ordered CuS₀.₅Te₀.₅ [P4mm], two-dimensional (2D) nanosheet, thickness 1 layer by PBE+D3(BJ) (remark: doubtful) -> workfunction 4.98 eV
ZrVSe₄ [Pc] by PBEsol -> electronic DOS in a window of about ±0.4 eV centered on the Fermi energy 0.371 states/eV per atom, spin polarization around the Fermi energy 71.45 %, maximum local spin moment 1.135 Bohr magnetons
AuAg3 [P63/mmc] by PBEsol -> lattice parameter along the a axis 5.728 Å, c-axis length 4.706 Å
Ta₃W₂C₅ [Immm] by revPBE -> electronic DOS in a window of about ±0.4 eV centered on the Fermi energy 0.400 states/eV per atom
ordered Ge₀.₃₇₅Si₀.₆₂₅ [Pm], Sb substitutional on Ge (Sb_{Ge}) (site 2 of 3), site fraction 1/12 by r2SCAN -> lattice parameter along the a axis 6.789 Å, b 3.920 Å, c-axis length 6.786 Å, average distance from the dopant site to its 4 nearest neighbors 2.595 Å, ΔV/V (per-atom volumes) 1.355 %
β-SrSi₂ [I4₁/amd] by PBE+D3 -> electronic DOS in a window of about ±0.2 eV centered on the Fermi energy 0.261 states/eV per atom
TiMoTe₂Se₂, two-dimensional (2D) nanosheet by PBE -> mixing energy relative to isostructural TiMoSe₄ and TiMoTe₄ sheets -7.737 meV atom⁻¹
Cd₄HgZnSe₃Te₃ [Cm] by PBEsol -> atomic volume 30.2 Å³ per atom
VWGe₂Si₂ [P4/mmm], (110) surface plane, 6.8 Å thick by PBEsol -> electronic DOS in a window of about ±0.2 eV centered on the Fermi energy 0.931 states/eV per atom
TiRuNiGa [P4mm], (110) surface plane, 8.7 Å thick by PBEsol -> surface formation energy 1.81 J m-2
4H-ZnS [P6₃mc], neutral vacant S site (Va_{S}) (site 1 of 2), Zn-rich environment, 32 atoms per supercell by SevenNet-l3i5 (machine-learned potential) -> formation energy E_f 2.37 eV
Na2CdPb [F-43m], neutral Cd-on-Pb antisite, 32-atom cell by r2SCAN -> average outward relaxation of the first-neighbor shell around the defect -0.073 Å, maximum host-atom displacement Δr_max 0.104 Å